When a Nd4 O4 Se3(100) slab [Amm2] is calculated with DFT (r2SCAN), the surface energy γ is 1.0 J/m2.

When the (0001) surface of BaCd2P2 [P-3m1] is calculated with r²SCAN+rVV10, the surface energy γ is 0.7 J/m2.

When an Al1 Au6 C1 Mo2(010) slab [Pmm2] is calculated with DFT (r2SCAN), the surface energy γ is 0.8 J/m2.

When the (110) surface of LiHf4IrBi2 [I4/mcm] (another cut) is calculated with DFT (r2SCAN), the surface energy γ is 0.8 J/m2.

We ran DFT (r2SCAN) on an In1 Nb1 S2(0001) slab [P-6m2] (another cut) and found that its surface energy γ is 0.3 J/m2.

We ran r²SCAN+rVV10 on a Ba2 Ga2 Ir1 Pt1(101) slab [P2_1/m] and found that its surface energy γ is 0.5 J/m2.

We ran r²SCAN+rVV10 on a Cu1 O4 Re1(100) slab [I-4] and found that its surface energy γ is 0.3 J/m2.

We ran DFT (PBE) on the (001) surface of CsCo2P2 [I4/mmm] (another cut, no spin) and found that its surface energy γ is 0.6 J/m2.

We ran DFT (PBE) on a β-MoGe2(001) slab [I4/mmm] and found that its surface energy γ is 1.4 J/m2.

We ran r²SCAN+rVV10 on an Ac2 Ga1 Os1(001) slab [Pmmn] and found that its surface energy γ is 0.7 J/m2.

When the (201) surface of HfOS [P213] is calculated with DFT (r2SCAN), the surface energy γ is 1.1 J/m2.

When an Au1 Ba1(010) slab [Cmcm] is calculated with DFT (PBE), the surface energy γ is 0.3 J/m2.

We ran r²SCAN+rVV10 on a K1 Sb1 Zn1(0001) slab [P6_3/mmc] and found that its surface energy γ is 0.5 J/m2.

When a Ge1 Hf1 Li1(001) slab [P4/nmm] is calculated with DFT (PBE), the surface energy γ is 1.0 J/m2.

When an inverse perovskite La3InN(100) slab is calculated with r²SCAN+rVV10, the surface energy γ is 1.0 J/m2.

We ran DFT (PBE) on the (0001) surface of KW2P3 [P63/mmc] and found that its surface energy γ is 0.4 J/m2.

We ran DFT (r2SCAN) on a Pd1 Pt1 Si3(0001) slab [P6_3mc] and found that its surface energy γ is 1.1 J/m2.

When a Li1 Mg1 Pt1 Sn1(111) slab [F-43m] is calculated with DFT (r2SCAN), the surface energy γ is 0.8 J/m2.

We ran r²SCAN+rVV10 on the (001) surface of RbCaSb [P4/nmm] and found that its surface energy γ is 0.2 J/m2.

We ran r²SCAN+rVV10 on the (110) surface of RhSn [Pm-3m] and found that its surface energy γ is 0.8 J/m2.

We ran DFT (r2SCAN) on an Os1 Ta2(101) slab [I4/mmm] and found that its surface energy γ is 3.1 J/m2.

We ran r²SCAN+rVV10 on a Co1 Si3 Th1(100) slab [I4mm] (no spin) and found that its surface energy γ is 1.6 J/m2.

We ran DFT (r2SCAN) on a Ge1 Th2(101) slab [I4/mcm] and found that its surface energy γ is 1.4 J/m2.

We ran r²SCAN+rVV10 on a Cd1 Ga1 I3(0001) slab [R-3] and found that its surface energy γ is 0.2 J/m2.